Calculated properties

DFT (r2SCAN) predicts that Al on Ta's site in TaN (P-6m2) (remark: not checked against measurements) has a defect formation energy of dissolved Al, chemical potentials fixed by bulk Al and bulk Ta of 2.70 eV.

LAK + Landauer transport gives the CsCl-type NiAl(110) / about 10 Å of melt-quenched TaN / CsCl-type NiAl(110) junction (the lowest in energy of 3 small samples, listed from the bottom up, close-packed rows parallel) (remark: the same calculation in r2SCAN missed its lab check on sharp joins of pure metals; a learned potential made the glass) an AR of 3.76 fΩ m², an electron reflection coefficient R (mean) of 79.4 % and a Landauer conductance per unit cross-sectional area of 0.2113 ×10¹⁵ S/m².

DFT (r2SCAN) predicts that an O atom (bonded to 1 Ga and 3 Zn; 2.91 Å from the defect) at an O vacancy holding one H (charge -1; as H on metal; the missing O was bonded to 4 Zn; nearest metals Zn at 1.7 Å, Zn at 2.1 Å, Zn at 2.2 Å, Zn at 2.7 Å and Ga at 3.1 Å) in gallium zinc oxide (amorphous, 1 Ga per 5 Zn) (remark: not checked against measurements; a learned potential made the glass; it may ionize in a larger cell; metals trap two of the electrons, and in HSE06 such forms are almost never as stable as charge +1; without the cell's charged background, about 0.2 eV higher per unit of positive charge; with the core hole its sign may differ) has an O 1s XPS binding energy shift (initial-state approximation) referenced to the mean of all O sites in the defect-free film of -0.34 eV and a ΔEB(O 1s, initial state) with respect to the same site in the defect-free cell of -0.10 eV.

harmonic transition-state theory on rev-vdW-DF2 predicts that the loss of one H atom from adsorbed CH₃C(O)CHCCHC to the Ir(111) surface, leaving CH₂C(O)CHCCHC* and H* (remark: this method missed its lab check on barriers) has a log₁₀ of the forward rate constant kf (s⁻¹) at 200 °C of 5.4, a log₁₀ of the forward rate constant kf (s⁻¹) at 300 °C of 6.6, a log₁₀ of the forward rate constant kf (s⁻¹) at 400 °C of 7.4 and a log10 of the reverse rate constant in s⁻¹ at 300 °C, per site at unit coverages of 5.2.

CCSD(T)//ωB97X-D3(BJ) predicts that the gas-phase dissociative ionization e⁻ + InCl(OMe) → In(OMe) + Cl⁺ + 2 e⁻ (remark: not checked against measurements) has a 0 K thermochemical limit for the reaction of 14.82 eV.

DFT (r2SCAN) gives an O atom (bonded to 3 In; 2.64 Å from the defect) at an O vacancy holding two H (charge 0; as two H on metals; the missing O was bonded to 3 In; nearest metals In at 2.0 Å, In at 2.2 Å, In at 2.5 Å, Zn at 2.6 Å and In at 3.6 Å) in amorphous In-Ga-Zn-O (In:Ga:Zn = 3:1:1) (remark: such values missed their lab check; a learned potential made the glass) an oxygen-17 quadrupolar coupling C_Q of 5.15 MHz and an EFG asymmetry parameter η of 0.33.

DFT (r2SCAN) gives near-interface regular Ga–O bond, a-Al₂O₃ on a-In₃GaZn₂O₈ (0.4 Å into the amorphous Al2O3 from interface 1, total charge 0, reaction: Ga-O + H2O → Ga-OH + H-O) (remark: one path at one site in one model; may include a change elsewhere in the stack; not checked against measurements) a ΔEIS vs. neutral site + H₂O(g) of -0.24 eV and a saddle-point energy relative to the neutral site and H₂O at infinite separation of 0.68 eV.

r2SCAN+rVV10 gives the reaction Si-C + H2 → Si-H + H-C of one molecule with one Si-C bond in organosilicate glass (SiCOH) with CH2 as a quarter of its bridges (modelled as Si32C16O48H32) (at one 1.88 Å bond picked for a low transition state, with the attacked Si bonded to 1 O and 3 C, and the leaving C to 2 H and 2 Si at angles of 107°, 108° and 117° to the bond, with the molecule beside it, before it reacts) (remark: the glass is a bond-switching model) a partial charge of the attacked silicon from Bader analysis of 2.91 e, a net atomic charge of the leaving C from Bader analysis of -1.46 e, a Bader charge on the attacking H atom of the molecule of 0.01 e and a q_Bader(transferred H) of -0.01 e.